Calculated properties

Crystal; Space group; Case; Theory; Result
KCuS2; Cmcm; element: Cu; r2SCAN, harmonic; "min. optical phonon freq. at Γ (DFT-r2SCAN, neg. if imag.) 22 cm⁻¹; highest q = 0 phonon frequency from the analytic part of the r2SCAN dynamical matrix 403 cm⁻¹; lowest phonon frequency at cell-doubling wave vectors from r2SCAN (negative values denote imaginary modes) 19 cm⁻¹; frequency of the leading phonon instability in r²SCAN (negative, 0 if no mode is unstable) 0 cm⁻¹; maximum phonon energy ħω_max (r²SCAN) 411 cm⁻¹; avg. phonon freq. (DFT, r2SCAN) 187 cm⁻¹"
Be2B2O5; Cm; -; r2SCAN, harmonic; "min. optical phonon freq. at Γ (DFT-r2SCAN, neg. if imag.) 336 cm⁻¹; highest q = 0 phonon frequency from the analytic part of the r2SCAN dynamical matrix 1228 cm⁻¹; lowest phonon frequency at cell-doubling wave vectors from r2SCAN (negative values denote imaginary modes) 129 cm⁻¹; frequency of the leading phonon instability in r²SCAN (negative, 0 if no mode is unstable) 0 cm⁻¹; maximum phonon energy ħω_max (r²SCAN) 1328 cm⁻¹; avg. phonon freq. (DFT, r2SCAN) 683 cm⁻¹"
ThSiC2; I-42d; -; r2SCAN, harmonic; "min. optical phonon freq. at Γ (DFT-r2SCAN, neg. if imag.) 108 cm⁻¹; highest q = 0 phonon frequency from the analytic part of the r2SCAN dynamical matrix 728 cm⁻¹; lowest phonon frequency at cell-doubling wave vectors from r2SCAN (negative values denote imaginary modes) -67 cm⁻¹; frequency of the leading phonon instability in r²SCAN (negative, 0 if no mode is unstable) -67 cm⁻¹; maximum phonon energy ħω_max (r²SCAN) 763 cm⁻¹"
BaSnF6; R-3; element: Sn; r2SCAN, harmonic; "min. optical phonon freq. at Γ (DFT-r2SCAN, neg. if imag.) 97 cm⁻¹; highest q = 0 phonon frequency from the analytic part of the r2SCAN dynamical matrix 575 cm⁻¹; lowest phonon frequency at cell-doubling wave vectors from r2SCAN (negative values denote imaginary modes) 54 cm⁻¹; frequency of the leading phonon instability in r²SCAN (negative, 0 if no mode is unstable) 0 cm⁻¹; maximum phonon energy ħω_max (r²SCAN) 602 cm⁻¹; avg. phonon freq. (DFT, r2SCAN) 257 cm⁻¹"
Al20Ga4Fe7; Pm-3; -; r2SCAN, harmonic; "min. optical phonon freq. at Γ (DFT-r2SCAN, neg. if imag.) 50 cm⁻¹; highest q = 0 phonon frequency from the analytic part of the r2SCAN dynamical matrix 452 cm⁻¹; lowest phonon frequency at cell-doubling wave vectors from r2SCAN (negative values denote imaginary modes) 46 cm⁻¹; frequency of the leading phonon instability in r²SCAN (negative, 0 if no mode is unstable) 0 cm⁻¹; maximum phonon energy ħω_max (r²SCAN) 480 cm⁻¹; avg. phonon freq. (DFT, r2SCAN) 257 cm⁻¹"
dizinc pyrophosphate; P-1; -; r2SCAN, harmonic; "min. optical phonon freq. at Γ (DFT-r2SCAN, neg. if imag.) 82 cm⁻¹; highest q = 0 phonon frequency from the analytic part of the r2SCAN dynamical matrix 1137 cm⁻¹; lowest phonon frequency at cell-doubling wave vectors from r2SCAN (negative values denote imaginary modes) -33 cm⁻¹; frequency of the leading phonon instability in r²SCAN (negative, 0 if no mode is unstable) -33 cm⁻¹; maximum phonon energy ħω_max (r²SCAN) 1241 cm⁻¹"
ZnHgTe2; I-42d; -; r2SCAN+rVV10, harmonic; "min. optical phonon freq. at Γ (DFT-r2SCAN, neg. if imag.) 25 cm⁻¹; highest q = 0 phonon frequency from the analytic part of the r2SCAN dynamical matrix 185 cm⁻¹; lowest phonon frequency at cell-doubling wave vectors from r2SCAN (negative values denote imaginary modes) 21 cm⁻¹; frequency of the leading phonon instability in r²SCAN (negative, 0 if no mode is unstable) 0 cm⁻¹; maximum phonon energy ħω_max (r²SCAN) 196 cm⁻¹; avg. phonon freq. (DFT, r2SCAN) 106 cm⁻¹"
MoTiSi4; F222; -; r2SCAN, harmonic; "min. optical phonon freq. at Γ (DFT-r2SCAN, neg. if imag.) 198 cm⁻¹; highest q = 0 phonon frequency from the analytic part of the r2SCAN dynamical matrix 454 cm⁻¹; lowest phonon frequency at cell-doubling wave vectors from r2SCAN (negative values denote imaginary modes) 130 cm⁻¹; frequency of the leading phonon instability in r²SCAN (negative, 0 if no mode is unstable) 0 cm⁻¹; maximum phonon energy ħω_max (r²SCAN) 454 cm⁻¹; avg. phonon freq. (DFT, r2SCAN) 290 cm⁻¹"
Ag2Li3F4; R-3m; -; r2SCAN, harmonic; "min. optical phonon freq. at Γ (DFT-r2SCAN, neg. if imag.) 46 cm⁻¹; highest q = 0 phonon frequency from the analytic part of the r2SCAN dynamical matrix 608 cm⁻¹; lowest phonon frequency at cell-doubling wave vectors from r2SCAN (negative values denote imaginary modes) 22 cm⁻¹; frequency of the leading phonon instability in r²SCAN (negative, 0 if no mode is unstable) 0 cm⁻¹; maximum phonon energy ħω_max (r²SCAN) 608 cm⁻¹; avg. phonon freq. (DFT, r2SCAN) 258 cm⁻¹"
Ga2Hf9MgSb4; I-42m; element: Sb; r2SCAN+rVV10, harmonic; "min. optical phonon freq. at Γ (DFT-r2SCAN, neg. if imag.) 60 cm⁻¹; highest q = 0 phonon frequency from the analytic part of the r2SCAN dynamical matrix 382 cm⁻¹; lowest phonon frequency at cell-doubling wave vectors from r2SCAN (negative values denote imaginary modes) 29 cm⁻¹; frequency of the leading phonon instability in r²SCAN (negative, 0 if no mode is unstable) 0 cm⁻¹; maximum phonon energy ħω_max (r²SCAN) 382 cm⁻¹; avg. phonon freq. (DFT, r2SCAN) 139 cm⁻¹"
InY3S2; P6_3/mmc; element: In, at: M; r2SCAN, harmonic; "min. optical phonon freq. at Γ (DFT-r2SCAN, neg. if imag.) 49 cm⁻¹; highest q = 0 phonon frequency from the analytic part of the r2SCAN dynamical matrix 297 cm⁻¹; lowest phonon frequency at cell-doubling wave vectors from r2SCAN (negative values denote imaginary modes) 16 cm⁻¹; frequency of the leading phonon instability in r²SCAN (negative, 0 if no mode is unstable) 0 cm⁻¹; maximum phonon energy ħω_max (r²SCAN) 303 cm⁻¹; avg. phonon freq. (DFT, r2SCAN) 170 cm⁻¹"
CaLi3SbO5; P-1; -; r2SCAN, harmonic; "min. optical phonon freq. at Γ (DFT-r2SCAN, neg. if imag.) 91 cm⁻¹; highest q = 0 phonon frequency from the analytic part of the r2SCAN dynamical matrix 703 cm⁻¹; lowest phonon frequency at cell-doubling wave vectors from r2SCAN (negative values denote imaginary modes) -39 cm⁻¹; frequency of the leading phonon instability in r²SCAN (negative, 0 if no mode is unstable) -39 cm⁻¹; maximum phonon energy ħω_max (r²SCAN) 762 cm⁻¹"